Computed values

C1 N4 Y5 (No. 166), neutral yttrium monovacancy (VY) (site 1 of 3), relative to the pure elements, supercell of 30 atoms
functional: GGA-PBEsol
defect formation enthalpy ΔH<sub>f</sub>: 8.58 eV

In4 Sn5 (No. 139), substitutional gallium on the tin site (GaSn) (next to 8 In and 4 Sn), 1 in every 15 substituted
functional: vdW-DF-cx
remark: doubtful
DOS within ~0.4 eV of E<sub>F</sub>: 0.449 states/eV per atom